Simulation summary

Substitutional Fe in cubic diamond (carbon) (charge -1, spin 1/2, about C3v symmetry, nucleus: C with 4 C at 1.49 to 1.55 Å, 2.51 Å from the atom with the most spin, mean of 3 alike) was studied in DFT-HSE06, where its ¹³C hyperfine tensor eigenvalue with the smallest absolute value equals -11.8 MHz, its ¹³C hyperfine tensor eigenvalue with the second-largest absolute value equals -13.2 MHz, its ¹³C hyperfine tensor eigenvalue with the largest absolute value equals -13.6 MHz and its core spin-polarisation contribution to the ¹³C Fermi contact term equals 1.65 MHz.
Within DFT-HSE06, an Ag atom occupying a Si lattice site in zinc blende silicon carbide (3C polytype, charge +1, spin 1, about C3v symmetry, nucleus: C with 4 Si at 1.89 Å, 2.92 Å from the atom with the most spin, mean of 3 alike) is found to have a ¹³C hyperfine tensor eigenvalue with the smallest absolute value of 2.85 MHz, a ¹³C hyperfine tensor eigenvalue with the second-largest absolute value of 2.90 MHz, a ¹³C hyperfine tensor eigenvalue with the largest absolute value of 8.14 MHz and a core spin-polarisation contribution to the ¹³C Fermi contact term of -1.76 MHz.